Q: What does HSE06 hybrid DFT give for the (100) surface of YIr₂GaSi (P4/nmm, No. 129) (6.1 Å film)?
A: The WF is 4.3 eV.

Task: estimate the r2SCAN+rVV10 result for the (101) surface of LaRhNiSnAs (P4/nmm) (11.9 Å film).
Answer: WF 3.3 eV

Task: estimate the HSE06 hybrid DFT result for the (101) surface of ordered Ba₂As₀.₅P₀.₅ (P4/mmm, No. 123) (13.2 Å film).
Answer: WF 2.0 eV

Task: estimate the r2SCAN meta-GGA result for the (001) surface of MnPt₃Cu (Cmcm, No. 63) (3.9 Å film) (remark: not the ground state).
Answer: WF 5.0 eV

Task: estimate the HSE06 hybrid DFT result for the (110) surface of Fe4Pt3Ni (P4/mmm) (3.8 Å film) (remark: doubtful: the cells may be in different spin or electronic states, so their differences needn't come from the stated change).
Answer: WF 4.8 eV

Task: estimate the DFT (PBEsol) result for the (100) surface of ZrRhAg₂ (I4/mmm, No. 139) (3.8 Å film).
Answer: WF 4.1 eV

Q: What does r2SCAN meta-GGA give for the (101̄1) surface of Zr₃O₂ (R3̄c, No. 167) (11.5 Å film)?
A: The WF is 2.9 eV.

Task: estimate the HSE03 result for the (11-20) surface of AgAuPdSn (P3m1) (9.2 Å film).
Answer: WF 4.4 eV

Q: What does DFT (PBEsol) give for a (11-20) film of CaGe2 (about 10 Å thick)?
A: The WF is 3.7 eV.

Q: What does r2SCAN meta-GGA give for the (010) surface of Sc₃NiZn₂ (Cmmm, No. 65) (13.7 Å film)?
A: The WF is 3.9 eV.

Task: estimate the DFT (PBEsol) result for a (112̄0) thin film of LaAgPb (about 7 Å thick).
Answer: WF 3.8 eV

Task: estimate the MS0 result for the (110) surface of Ba₄SrAu (P2₁/m, No. 11) (10.6 Å film).
Answer: WF 2.4 eV

Q: What does DFT-LDA give for the (010) surface of BaZnIn (C2/m) (7.5 Å film)?
A: The WF is 2.4 eV.

Q: What does MS0 give for a (0001) thin film of Pt₂Cu (about 13 Å thick, with Au for the outermost Pt) (remark: doubtful)?
A: The WF is 5.1 eV.

Q: What does HISS give for the (101) surface of Pd₃Al (I4/mcm, No. 140) (4.4 Å film)?
A: The WF is 5.0 eV.

Task: estimate the r2SCAN+rVV10 result for the (100) surface of BaCo₂Ga₅ (Immm, No. 71) (8.1 Å film).
Answer: WF 3.8 eV

Q: What does HSE12s give for the (110) surface of Au₂AgZn (P4/mmm, No. 123) (8.3 Å film)?
A: The WF is 4.5 eV.

Q: What does HSE06 hybrid DFT give for the (110) surface of TiPdNiSn (F4̄3m, No. 216) (6.6 Å film)?
A: The WF is 4.4 eV.

Q: What does DFT (PBEsol) give for Sn at the Ga position (Sn_Ga) in a sheet of Ni₃GaTe₂ (25% Sn)?
A: The WF is 4.3 eV.

Task: estimate the DFT (PBEsol) result for the (11-20) surface of Pd2CuAl3 (P-3m1) (8.5 Å film).
Answer: WF 4.7 eV

Task: estimate the DFT (PBEsol) result for a (101̄0) thin film of ScPd₂Sn (about 12 Å thick (on the ordered crystal's own axes), with Ni for the outermost Pd).
Answer: WF 3.8 eV

Q: What does DFT (PBEsol) give for the (010) surface of Fe₆PdNi₅ (Cmmm, No. 65) (5.3 Å film)?
A: The WF is 4.8 eV.

Q: What does HSE06 hybrid DFT give for the (110) surface of Ti₄Mo (I4/m, No. 87) (10.1 Å film)?
A: The WF is 3.4 eV.

Q: What does r2SCAN meta-GGA give for the (100) surface of BaMgAg (P4/nmm) (7.0 Å film)?
A: The WF is 2.7 eV.

Task: estimate the r2SCAN meta-GGA result for the (112̄0) surface of LaNbSi₃ (P6₃/mmc, No. 194) (12.4 Å film).
Answer: WF 4.3 eV

Task: estimate the rev-vdW-DF2 result for a (110) film of Hf4C3N (about 11 Å thick ({100} on the underlying cubic axes), with Si for the outermost C).
Answer: WF 4.7 eV

Task: estimate the r2SCAN meta-GGA result for the (112̄0) surface of ordered NbW₀.₅Mo₀.₅C₂ (P3m1, No. 156) (7.4 Å film).
Answer: WF 4.0 eV

Q: What does DFT (PBEsol) give for the (112̄0) surface of Ir₃Co₄ (R3m, No. 160) (6.6 Å film)?
A: The WF is 4.7 eV.

Q: What does DFT (PBEsol) give for the (010) surface of Ag₂Te₃ (Immm, No. 71) (8.7 Å film)?
A: The WF is 3.9 eV.

Task: estimate the HSE03 result for the (010) surface of Ir₇Rh₃ (C2/m, No. 12) (3.8 Å film).
Answer: WF 5.6 eV

Task: estimate the r2SCAN+rVV10 result for the (100) surface of NiZrGeAs (P4/nmm, No. 129) (3.7 Å film).
Answer: WF 4.2 eV

Task: estimate the r2SCAN meta-GGA result for the (101̄0) surface of Ti₆CuGa₂ (P6̄2m, No. 189) (12.6 Å film).
Answer: WF 4.1 eV